DFT (PBE) gives Y₂O₃ (R3̄c) (-0.75% (0001) biaxial strain) a strain energy of 1.611 meV per atom and a mean in-plane stress σ∥ (positive = tensile) of -2.196 GPa.
rigid-ion Morse (force field) predicts that SrCaTi₂O₆ (I4̄2m) (+0.8% (001) biaxial strain) has a strain energy of 1.161 meV per atom and a mean in-plane stress σ∥ (positive = tensile) of 1.977 GPa.
GFN1-xTB (tight binding) predicts that In₂GaN₃ (P3̄m1) (+2.25% (101̄0) biaxial strain) has a strain energy of 8.215 meV per atom and a mean in-plane stress σ∥ (positive = tensile) of 4.319 GPa.
SevenNet-0 (machine-learned potential) gives SiC3 (R3m) (+0.75% biaxial strain in the (0001) plane) a strain energy of 1.863 meV per atom and a mean in-plane stress σ∥ (positive = tensile) of 4.904 GPa.
DFT (LDA) gives LaY2ScO6 (R3) (+2% uniaxial strain along [11-20], other dimensions held) a strain energy of 4.904 meV per atom and a stress along the uniaxial loading direction (positive for tension) of 5.739 GPa.
DFT (PBE) predicts that a 2D sheet of WTe₂ (ε_biax = +1% in plane) has a strain energy of 2.889 meV per atom and an average in-plane stress (tensile positive) of 1.191 N/m.
PET-OMAD-S (machine-learned potential) predicts that Ti6BSi2 (P-62m) (+4.5% shear strain between [1-100] and [0001]) has a strain energy of 9.684 meV per atom and a shear stress of 4.856 GPa.
MACE-MPA-0+D3(BJ) (machine-learned potential) predicts that Ta₂O₅ (Pmmn) (-1.5% (010) biaxial strain) (remark: doubtful) has a strain energy of 9.523 meV per atom and a mean in-plane stress σ∥ (positive = tensile) of -7.463 GPa.
DFT (PBEsol) gives MoCSi (I4mm) (+1% (001) biaxial strain) (remark: doubtful) a strain energy of 2.503 meV per atom.
PET-OMat-S (machine-learned potential) predicts that Hf₂ZrTi₂N₅ (I4/mmm) (+0.75% (001) biaxial strain) has a strain energy of 2.142 meV per atom and a mean in-plane stress σ∥ (positive = tensile) of 4.054 GPa.
PBE+D3(BJ) predicts that HfZrSe4 (C2/m) (-1% uniaxial strain along [100]) has a strain energy of 0.344 meV per atom and a stress along the uniaxial loading direction (positive for tension) of -0.426 GPa.
PET-OMat-S (machine-learned potential) gives Au5Sb (R32) (-0.8% biaxial strain in the (0001) plane) a strain energy of 0.430 meV per atom and a mean in-plane stress σ∥ (positive = tensile) of -0.465 GPa.